Calculated properties

Within r2SCAN, MnCo2NiN (P4/mmm, no. 123) is found to have a real relative permittivity (n² − k²) at 633 nm of 6.4 and an imaginary part of the relative permittivity at 633 nm of 22.
Within r2SCAN, Sc4Ir3Ga (P4/mmm, no. 123) is found to have an inverse volume compressibility of 150 GPa.
NaLiFe2Cl8 (I-4m2) was studied in r2SCAN+U+rVV10 shifted to the HSE06 gap, where its ordinary index no at 589 nm (E ⊥ c) equals 1.83 and its index of refraction along c at a wavelength of 589 nm equals 1.91.
Within r2SCAN, magnesium metaborate (Pbcn, no. 60) is found to have an electron effective mass along the c axis of 0.40 m_e, an electron effective mass along [010] of 0.57 m_e and a me*[100] of 0.57 m_e.
Ag5Al4 (I4/mmm, no. 139) was studied in r2SCAN, where its unscreened Drude ħω_p equals 5.98 eV, its smallest principal value of unscreened ħω_p equals 5.10 eV, its lowest plasmon energy equals 12.98 eV, its localized surface plasmon resonance quality factor −ε1/ε2 at 633 nm equals 1.0, its solar energy absorption of an opaque layer equals 24 % and its light transmittance τv of a 10 nm layer equals 23 %.
Within r2SCAN+U, NaMnFe2(PO4)3 (C2/c) is found to have a stiffness coefficient c46 of 5.7 GPa.
LiGaUCl6 (P-31c, no. 163) was studied in r2SCAN+U, where its basal-plane hole effective mass equals 1.4 m_e and its hole effective mass along the c axis equals 4.6 m_e.
LaBiZnFeO6 (Pc, no. 7) was studied in r2SCAN+U, where its pressure derivative of the band gap equals -3.1 meV/GPa, its calculated band gap volume deformation potential equals 0.41 eV, its calculated direct-gap volume deformation potential aV equals 0.18 eV, its logarithmic derivative of the magnetic moment with respect to volume equals 0.15 and its inverse volume compressibility equals 129 GPa.